compound; symmetry; system; functional; result
CuIn₂; #225; -; HSE12s; "average DOS within approximately ±0.2 eV of the Fermi level 0.286 states/eV per atom; Fermi velocity averaged over the Fermi surface 15.40 10⁵ m/s"
Ca₃GaO; #221; -0.8% biaxial strain in the (001) plane; TM; average DOS within approximately ±0.2 eV of the Fermi level 0.688 states/eV per atom
ScZn₆Zr; #187; -; OFR2; average DOS within approximately ±0.2 eV of the Fermi level 0.399 states/eV per atom
Cu₂GeS₃ (copper germanium sulphide); #44; -; DFT (LDA); average DOS within approximately ±0.2 eV of the Fermi level 0.095 states/eV per atom
CNZr₃; #148; -; DFT (r2SCAN); average DOS within approximately ±0.2 eV of the Fermi level 0.703 states/eV per atom
In₂Mg; #15; -; N12; average DOS within approximately ±0.2 eV of the Fermi level 0.434 states/eV per atom
Ir₂MoTi₃; #65; -1% biaxial strain in the (001) plane; DFT (r2SCAN); "average DOS within approximately ±0.2 eV of the Fermi level 0.401 states/eV per atom; strain energy E_s 3.496 meV per atom; average in-plane stress (tensile positive) -3.452 GPa"
GeSi₂Sn; #160; at 8 GPa; WC; average DOS within approximately ±0.2 eV of the Fermi level 0.126 states/eV per atom